When a chromium atom occupying a molybdenum lattice site (Cr(Mo)) in monoclinic La2MoO6 (space group P2_1/c, No. 14) (site fraction 1/4) is calculated with r2SCAN-L (remark: doubtful: it includes the strain energy of another functional's geometry), the energy of substitution is 2.5 eV. We ran r2SCAN+rVV10+SOC on the tetragonal TaRu5Si4 (101) surface (space group P4/mmm, No. 123) (11.4 Å slab) and found that its work function φ is 4.6 eV. When the trigonal In3PAs2 (10-10) surface (space group P-3m1, No. 164) (6.8 Å slab) is calculated with DFT-HSE06, the work function φ is 4.2 eV. When monoclinic Nb5AsTe2 (space group Pm, No. 6) (long dopant–dopant distance) is calculated with PET-MAD-S 1.6 (machine-learned potential), the pair association energy (negative favors association) is -0.765 eV.